[HSE06 on r2SCAN+rVV10 geometries] vacancy-compensated Mg-doped HfO2 in the antipolar Pbca structure, 6.25% Mg on cation sites, 3.12% V_O on O sites, σ = 0, single SQS configuration, Hf30Mg2O62 (remark: not checked against measurements): E − E_Pca2_1 = -4.7 meV per formula unit
[PBEsol] (La, F)-codoped Pbcn HfO2 with 12.5% of the cations replaced by La and 6.25% of the anions by F, σ = 0, single SQS configuration, Hf28La4O60F4 (remark: not checked against measurements): E − E_Pca2_1 = 37.7 meV per formula unit